1. Zr2PTe2 [R-3m, #166]: r2SCAN+rVV10 density 6.19 g/cm³, energy above competing phases -24 meV/atom, cohesive energy 5.39 eV/atom, states at Fermi level 0.34 per eV per atom
2. elpasolite GaNaRb2F6: r2SCAN (remark: without LO-TO splitting) highest zone-center phonon 531 cm⁻¹
3. HgHfO3 [R-3c], temperature: 300: Boltzmann equation in PET-MAD, on a structure that the potential relaxed and DFT didn't share of the lattice thermal conductivity that is tunnelling between modes at 300 K by the Boltzmann equation in a learned potential 6 %, share of the heat-carrying phonons' scattering that is by four-phonon collisions at 300 K by the Boltzmann equation in a learned potential 10 %, free path beyond which half of the heat is carried at 300 K by the Boltzmann equation in a learned potential 8.7 nm
4. Ca3NH [P3m1, #156]: r2SCAN+rVV10 volume 20.4 Å³ per atom
5. Cu3K2CsP2 [R-3m, #166]: HSE06 calculated band gap 1.99 eV
6. NaTa2O4N [Cmmm]: r2SCAN+rVV10 volume 12.4 Å³ per atom
7. LiBS2 [I-42d, #122]: r2SCAN magnetic moment 0.00 μB per atom
8. Sr3LaSbTe3 [P4/mmm]: r2SCAN+rVV10 calculated Kane energy of the transition across the least direct gap 1.77 eV
9. AlCo2Sc [Fm-3m, #225]: r2SCAN (remark: the magnetic order is undecided) largest atomic moment 0.64 μB, magnetisation 0.00 T, size of the spin polarisation at Fermi level 0.0 %, lead of parallel spins over the best other order -1 meV per magnetic atom
10. WRb2O4 [Fddd, #70]: G0W0 with the Bethe-Salpeter equation (from r2SCAN) calculated optical gap by G0W0 and the Bethe-Salpeter equation 5.46 eV, energy of the lowest direct exciton by G0W0 and the Bethe-Salpeter equation 5.53 eV, calculated binding energy of the exciton that the optical gap counts 1.71 eV
11. Li3PS4 [I-43m, #217]: r2SCAN formation energy -1.01 eV per atom
12. Hf2Si [I4/mcm, #140]: r2SCAN width of the hyperbolic range of photon energy 0.00 eV, chroma C* 3, lightness L* 75, redness a* 0.00, yellowness b* 3, least plasma energy over polarisations 2.79 eV